DFT results

We ran LAK + Landauer transport on the bcc Mo(110)/Mo(110) interface with 3.6 × 10¹⁴ C atoms/cm² between the two sides (stack given from the bottom upwards, close-packed rows aligned) (remark: the same calculation in r2SCAN missed its lab check on sharp joins of pure metals; an idealized interface) and found that its specific resistance is 0.434 fΩ m², its mean electron reflection probability is 32.6 % and its Landauer conductance per area is 0.7520 ×10¹⁵ S/m².

When the reaction Ru(acac)2(CO)2 → Ru(acac)2(CO)* + CO (Ru(acac)2(CO)2 = bis(acetylacetonato)dicarbonylruthenium) at a full inhibitor layer of (dimethylamino)trimethylsilane (bound by SiMe3(NMe2) + H* → SiC3H9* + C2H7N; 0.7 per nm²) on SiOCH model surface of methylated a-SiO2 (2.8 Si-CH3/nm², 1.4 OH/nm²) (supercell area 1.45 nm², p_gas = 10 Pa) is calculated with transition-state theory on r2SCAN+rVV10 (remark: not checked against measurements; one patch of a glass that a learned potential made; the slab may have a lower form; with estimated vibrations), the log10 of the net rate per site in s⁻¹, ignoring competing reactions (150 °C) is -19.1, the log10 of the net rate per site in s⁻¹, ignoring competing reactions (250 °C) is -16.1 and the log10 of the net rate per site in s⁻¹, ignoring competing reactions (350 °C) is -14.0.

We ran TASK on r2SCAN geometries on InGaZnO4 (R3m) with Al on 25% of the Ga sites (3.1×10²¹ cm⁻³) (crystal with Ga and Zn in separate layers, periodic array of neutral dopants, at the undoped r2SCAN lattice, no spin-orbit coupling) (remark: the same calculation in HSE06 missed its lab check) and found that its calculated change in the band gap on doping (between the host-like band edges) is 0.162 eV.

We ran CCSD(T)//ωB97X-D3(BJ) on the gas-phase electron-impact reaction e + Zn(O2CH) → Zn + O2CH⁺ + 2e with rearrangement of the cation (remark: not checked against measurements) and found that its thermochemical threshold energy at 0 K is 9.79 eV.

When NF3 adsorbed on amorphous Al2O3 with 7.2 F per nm² (associative (non-dissociative) adsorption at 0.90 nm⁻²) is calculated with r2SCAN+rVV10 (remark: partly dissociated, with a bond stretched by over 18%; one small patch, and a learned potential made the glass; the surface is metastable, as it has a lower form; at best metastable, as a reacted form is lower in r2SCAN+rVV10), the shortest bond from adsorbate F to surface Al is 1.93 Å and the largest change in F-N bond length on adsorption is 0.309 Å.

When an In atom (bonded to 6 O at 2.11 to 2.23 Å) in amorphous mixed oxide of indium, gallium and zinc in the atomic proportions 10:1:1 (defect-free, melt-quenched sample 3) is calculated with LAK on r2SCAN geometries (remark: such values missed their lab check, which had only other elements; a learned potential made the glass), the quadrupole coupling C_Q of ¹¹⁵In is 146 MHz.

When *CHOH → *HCO + *H on the Al/Rh-terminated RhAl(110) facet is calculated with rev-vdW-DF2 (remark: this method missed its lab check), the activation barrier from the adsorbed reactant is 0.35 eV.

We ran a mean-field microkinetic model on optB88-vdW//rev-vdW-DF2 (worse than guessing on published processes) on the Ti(CH3CH(CH3)O)4/AlI3/H2 thermal ALD sequence for TiAl on the Al-terminated γ-TiAl(110) surface (doses: 10 Pa for 2 s then 100 Pa for 10 s then 100 Pa for 10 s, with 5 s purges) (remark: this model missed its lab check; the model has no sink for the precursor's carbon, so any that stays limits growth; saturation is unsure, as dense layers rebuild the surface; no growth of TiAl, with solid TiC favoured; that may be false, as this functional puts deposition too far uphill) and found that its net Al growth per cycle (200 °C) is -0.012 atoms/nm² and its net Ti growth per cycle (200 °C) is -0.012 atoms/nm².

We ran PBE0-D3(BJ) on gaseous Hf(iPr)(OMe)3 and found that its Hf-C distance (centre to ligand) is 2.228 Å, its Hf-O distance (centre to ligand) is 1.912 Å, its intrinsic atomic orbital charge on the central Hf is 1.51 e and its Bader charge on the central Hf is 2.54 e.

We ran RPBE//rev-vdW-DF2 on MoOCl3(ads) → MoOCl2(ads) + Cl(ads) on Si-terminated tetragonal MoSi2(112) (remark: it probably has a faster way to split; the top lies below the separated reactants or products) and found that its activation barrier from the adsorbed reactant is -0.02 eV and its energy of the transition state relative to the gas-phase reactant is -1.44 eV.

When the TS of the addition reaction WOF4(g) + H2O(g) → W(OH)2F4(g) (via the spin-singlet route) is calculated with ωB97X-V, the magnitude of the imaginary frequency is 1469 cm-1 and the total Hirshfeld charge on the first reactant's atoms is -0.10 e.

We ran hybrid DFT (HSE06) on cubic MgAg2Cd (space group #225) (at the r2SCAN equilibrium geometry) and found that its product ρλ of resistivity and mean free path (constant mean free path) is 9.33 ×10⁻¹⁶ Ω m².